At the PBEsol level, BaAs2 in P21/m shows a bulk modulus of 39 GPa. At the r2SCAN+D3(BJ) level, Rb2VCl3F in Immm (+1.6% uniaxial strain along [001]) (remark: not the ground state) shows a volume of 25.0 Å³ per atom. At the PBEsol level, Ti4TaAg3Al2 in P4mm shows a resistivity at 300 K of 39.2 μΩ cm. According to SevenNet-l3i5 (machine-learned potential), Ca2N2S in C2/c (+1.6% uniaxial strain along [010], other dimensions held) has an energy relative to the unstrained cell of 1.103 meV/atom and a uniaxial stress, positive in tension of 1.234 GPa.